ωB97M-V/SMD//B3LYP-D4 predicts that the second reaction intermediate (IM2) in the aqueous-phase Sc–O scission of the Sc2O3 model cluster Sc(OH)F(H2O)-OSc(OH)2(H2O) by H3PO4 (3 further explicit waters, etchant at 1 mol/L, a path on which the metal first binds the new group; at this point: with the bond whole and a new group other than water on the metal) has a Sc-O Wiberg bond order (bond to the leaving group) of 0.15, an IAO-derived charge of the scandium center of 1.40 e and a leaving-oxygen IAO charge of -0.70 e.
DFT-r2SCAN gives Si on Al's site next to interstitial N in wurtzite AlN (P63mc) (charge 0, atom: N with 1 N at 1.47 Å, 1 Si at 1.65 Å and 3 Al at 2.02 to 2.15 Å, part of the defect) a ground-state Bader charge of N of -1.64 e and a defect-induced change in the Bader charge on nitrogen of 0.76 e.
HSE06 on r2SCAN geometries gives an In atom (bonded to 5 O; to 6 O without the defect; 2.32 Å from the defect) at an O vacancy holding one H (charge +1; as H on metal; the missing O was bonded to 4 In; nearest metals In at 2.2 Å, In at 2.2 Å, In at 2.3 Å, In at 2.3 Å and In at 3.4 Å) in amorphous In-Ga-Zn-O (In:Ga:Zn = 10:1:1) (remark: such values missed their lab check, which had only other elements; a learned potential made the glass) a C_Q(¹¹⁵In) of 284 MHz.
DFT-HSE06 predicts that ZnO in the wurtzite structure (unstrained) (remark: not checked against measurements) has an open-circuit longitudinal sound velocity along the c axis of 6.46 km/s.